Simulation summary

AgCuInNi (P4/mmm), 2:2 superlattice; r²SCAN; V/N: 14.8 Å³/atom
O₂Sn, two-dimensional crystal, parallel bilayer, O-on-O stacking; GGA-PBEsol; E_vac − E_CBM: 5.99 eV
SSb₂SeTe, two-dimensional crystal, bilayer, 0° twist, Te atop Se; HSE03; calculated direct band gap: 0.552 eV
PtTe, two-dimensional crystal, bilayer, 180° twist, Te on top of Pt; r²SCAN; electronic density of states near the Fermi level (within about 0.2 eV): 0.484 states/eV per atom
ordered InSe₀.₅S₀.₅, two-dimensional crystal, bilayer, 180° twist, S on top of In; PBE+D3(BJ) (remark: doubtful); E_vac − E_CBM: 4.50 eV
CuAu-ordered Ga₀.₅In₀.₅Sb (P-4m2); SevenNet-0 (machine-learned potential); V/N: 33.3 Å³/atom
AlN₃Sc₂ (Immm); PET-OMAD-S (machine-learned potential); ΔH_f: -1.76 eV/atom
BiIn₂Sb (R3m); PBE+D3 (remark: doubtful: it includes the strain energy of another functional's geometry); ΔH_f: -0.04 eV/atom